- Mg2MoN3 (C2/c, No. 15): PBEsol+DMFT largest screened d-shell local moment in the paramagnetic phase 0.055 Bohr magnetons, maximum equal-time d-shell moment 1.672 Bohr magnetons, quasiparticle mass enhancement 1.110
- YGaSnSi (P4/mmm, No. 123), (110) in-plane biaxial strain of +2%: DFT-r2SCAN cell volume per atom 21.8 Å³ per atom
- Co2CuPtIr2Si6 (Pm, No. 6): DFT-PBEsol computed energy band gap 0.00 eV
- CaMgNiGa2 (P4/mmm), at 1.5 GPa: PET-MAD-S 1.6 (machine-learned potential) cell volume per atom 19.4 Å³ per atom
- Ta3HgN (Cmcm, No. 63): DFT-PBEsol lowest zone-center optical phonon frequency (negative if imaginary) 61.93 cm^-1
- Cs3Rb2AuSbP (R3m, No. 160): DFT-HSE06 D_calc 4.722 g/cc, mean nearest-neighbor separation 3.223 Å, cell parameter a 6.249 Å, c 28.68 Å, mean radius of the first coordination shell around the phosphorus site 2.358 Å
- Fe4PtNi (Cmmm, No. 65), (001) in-plane biaxial strain of +1.6%: MVS density of states within about 0.2 eV of the Fermi energy 0.850 states/eV per atom, spin polarization near the Fermi level -68.27 %, largest on-site spin moment 2.946 Bohr magnetons
- CsRb2CdF5 (Immm), -1.5% biaxial strain in the (100) plane: DFT-PBEsol cell volume per atom 20.2 Å³ per atom
- Cs2LiTiCl6 (P-3m1, No. 164): SevenNet-0 (machine-learned potential) elastic stiffness constant C44 2.13 GPa, Poisson's ratio (Voigt–Reuss–Hill average) 0.340, polycrystalline longitudinal elastic wave velocity v_l 2.429 km s⁻¹, shear sound speed (polycrystalline) 1.197 km s⁻¹, Debye temperature from elastic constants 130.1 K
- Te2O2SeS (Pm, No. 6), (001) in-plane biaxial strain of -2%: CAM-B3LYP computed smallest direct gap 5.338 eV, median photon energy hν for optical transitions 7.909 eV
- BaLuTe2Br (P4/mmm, No. 123): DFT-r2SCAN bulk elastic modulus 41 GPa
- Ca2Al3Ga5 (Amm2, No. 38), (010) in-plane biaxial strain of +2%: BLYP density of states within about 0.2 eV of the Fermi energy 0.228 states/eV per atom
- FeRhPd (P4/nmm, No. 129): PBEsol+SOC density of states within about 0.2 eV of the Fermi energy 1.078 states/eV per atom, largest on-site spin moment 2.755 Bohr magnetons, maximum absolute site-resolved orbital moment m_orb 0.061 Bohr magnetons
- W2SSeTe2 (P3m1, No. 156): BEEF-vdW cell volume per atom 23.8 Å³ per atom
- Fe7InN2 (Fm-3m, No. 225), (001) in-plane biaxial strain of -0.75%: DFT-PBEsol D_calc 8.441 g/cc, mean nearest-neighbor separation 2.024 Å, shortest In–X distance (X in the first shell) 2.639 Å, maximum distance from In to its first-shell neighbors 2.652 Å, lattice strain perpendicular to the (001) planes 0.211 %
- Ba2TiTaO6 (Fm-3m, No. 225), at a pressure of 4.5 GPa: revTPSS density of states within about 0.2 eV of the Fermi energy 0.207 states/eV per atom
- CoAu3In3Sn (Pmm2), spins alternating (100) planes: DFT-PBEsol D_calc 11.90 g/cc, mean nearest-neighbor separation 2.714 Å
- Zr4Pt4SiGe3 (Pm, No. 6): vdW-DF2 (remark: doubtful: it includes the strain energy of another functional's geometry) formation enthalpy -0.73 eV/atom
- CdSc2Zr (P4/mmm, No. 123), (001) in-plane biaxial strain of +0.75%: WC density of states within about 0.2 eV of the Fermi energy 1.060 states/eV per atom, average v_F 2.306 10⁵ m/s
- V10Os (C2/m, No. 12): DFT-PBEsol bulk elastic modulus 220 GPa
- WNb2S6 (P-6m2, No. 187), at a pressure of 1.5 GPa: GFN1-xTB (tight binding) (remark: doubtful: it relaxed to a cell whose proportions differ from the given one's by over 8%) density of states within about 0.2 eV of the Fermi energy 0.520 states/eV per atom
- ZrTi2Pt (Ama2): MACE-MPA-0 (machine-learned potential) lowest zone-center optical phonon frequency (negative if imaginary) 71.97 cm^-1
- Ru2CoCu5 (P3m1, No. 156): DFT-r2SCAN D_calc 9.835 g/cc, mean nearest-neighbor separation 2.539 Å, cell parameter a 2.589 Å, c 16.83 Å, ⟨d_NN⟩ (Co site, 12-fold coordination) 2.563 Å
- CsPO2 (P3_121, No. 152): SevenNet-0 (machine-learned potential) (remark: without LO-TO splitting) maximum zone-center phonon frequency (no LO-TO splitting) 1117 cm^-1